Calculated properties

1. GeSi4 (space group C2/m, monoclinic), uniaxial strain ∥ [010]: +2%: LDA mean electron mass 0.29 m_e
2. Zn2GeSiN4 (space group Pc), +0.5% biaxial strain in the (100) plane: PBE mean electron mass 0.24 m_e
3. SbNbF8 (space group Cmmm, orthorhombic): optB88-vdW (remark: doubtful) mean electron mass 1.87 m_e
4. BeS2 (space group Cccm, orthorhombic), under biaxial strain of +4.5% in the (001) plane: PBE+D3 mean electron mass 0.38 m_e
5. WMo3S8 (space group Pmm2), +0.8% biaxial strain in the (001) plane: PBE+D3(BJ) (remark: doubtful) mean electron mass 0.69 m_e
6. LaTe2I2, sheet: PBEsol (remark: doubtful) mean electron mass 1.26 m_e
7. GeSiN2O (space group Cm, monoclinic), under biaxial strain of -2.25% in the (100) plane: r²SCAN mean electron mass 0.42 m_e
8. Pb2Nb2O7 (space group Fd-3m), -2.4% biaxial strain in the (001) plane: PBEsol mean electron mass 0.88 m_e
9. NaLiTa2O6 (space group R3, rhombohedral): PBEsol (remark: doubtful) mean electron mass 0.84 m_e
10. YLuAl2O6 (space group R3, rhombohedral), at the lattice parameters of LuBiAl2O6: SCAN mean electron mass 0.42 m_e
11. Cu2HfWO6 (space group R-3, rhombohedral): LDA mean electron mass 0.54 m_e
12. BeAl2P2S (space group P-6m2, hexagonal): r²SCAN mean electron mass 0.36 m_e
13. ZnS (space group P63mc, hexagonal): PBEsol mean electron mass 0.17 m_e; vs observed: ZnS (hexagonal (C6v)): electron mass = 0.28 m_e (single crystal)
14. Sc2PbHfO6 (space group R-3, rhombohedral), pressure: 3 GPa: PBE (remark: doubtful) mean electron mass 0.78 m_e
15. In4SeS3 (space group P-3m1, trigonal), under biaxial strain of +2% in the (0001) plane: PBE+D3(BJ) mean electron mass 0.08 m_e
16. SrHCl (space group P63/mmc, hexagonal): PW91 mean electron mass 0.62 m_e
17. SrPbTi2O6 (space group I4mm), on the lattice of BaSrTi2O6: r²SCAN (remark: doubtful) mean electron mass 0.72 m_e
18. Na2TaNbO6 (space group Pmm2, orthorhombic), pressure: 3 GPa: PBEsol (remark: doubtful) mean electron mass 0.40 m_e
19. rock salt KF, pressure: 4 GPa: PBE mean electron mass 0.54 m_e
20. CdHgBeTe3 (space group P3m1, trigonal), uniaxial strain ∥ [1-100]: +1.5%: PBE+D3(BJ) mean electron mass 0.06 m_e
21. BaSrHf2O6 (space group P4/mmm, tetragonal), uniaxial strain ∥ [110]: +2%: PBE (remark: doubtful: the cells may differ in a second way, such as a distortion that only some of them made, so their differences needn't come from the stated change) mean electron mass 0.50 m_e
22. Ca2TiSiO6 (space group P4/mmm, tetragonal), uniaxial strain ∥ [110]: +0.5%: PBE mean electron mass 0.55 m_e
23. Sn3SiO8 (space group Pmm2): SCAN mean electron mass 0.24 m_e
24. alpha-quartz SiO2 (space group P3221): r²SCAN (remark: doubtful: the differences between the cells may be largely numerical noise or rounding) mean electron mass 0.49 m_e; vs observed: SiO2 (amorphous): electron mass = 0.5 m_e (film, tunnelling effective mass, thermally grown thin oxide, Fowler-Nordheim tunnelling)
25. CsPbBr3 (space group Pm-3m, cubic), at the lattice parameters of CsHgBr3: r²SCAN mean electron mass 0.15 m_e
26. InAlMgO4 (space group R3m, rhombohedral), shear strain of +1.5% between the [11-20] and [0001] directions: LDA mean electron mass 0.32 m_e
27. InGaS2 (space group P-6m2, hexagonal): PBE+D3(BJ) mean electron mass 0.16 m_e
28. Ba2CaTi3O9 (space group Cmmm, orthorhombic), shear strain of +3.6% between the [001] and [100] directions: r²SCAN (remark: doubtful: the result may have an error that comes from the set-up or the analysis) mean electron mass 0.62 m_e
29. SnGeSSe3, sheet: PBEsol (remark: doubtful: the gap is so narrow that the bands may be inverted) mean electron mass 0.37 m_e
30. SbSI (space group Pnma, orthorhombic), shear strain of +4.5% between the [010] and [100] directions: r2SCAN+rVV10 (remark: doubtful: differences from other cells or methods may come from unequal k-meshes, smearings or other settings) mean electron mass 0.33 m_e
31. YSc2InN4 (space group I4/mmm, tetragonal): PBEsol mean electron mass 0.30 m_e
32. InGa2AlO6 (space group Cm, monoclinic), under biaxial strain of -1% in the (010) plane: revPBE+D3(BJ) mean electron mass 0.26 m_e